1. Hg2 In2 Te1(0001) (space group R-3m, No. 166): r²SCAN+rVV10 electron work function 3.96 eV